{"compound": "MgIn5", "space_group": "C2/m", "method": "r2SCAN", "In 5s partial density of states at the Fermi level per eV per In atom": 0.13, "In 5p partial density of states at the Fermi level per eV per In atom": 0.29}
{"compound": "Ca5In2P6", "space_group": "Pbam", "method": "r2SCAN", "elastic stiffness C11 [GPa]": 119, "elastic stiffness C12 [GPa]": 23.1, "elastic stiffness C13 [GPa]": 27.0, "elastic stiffness C22 [GPa]": 110, "elastic stiffness C23 [GPa]": 35.4, "elastic stiffness C33 [GPa]": 124}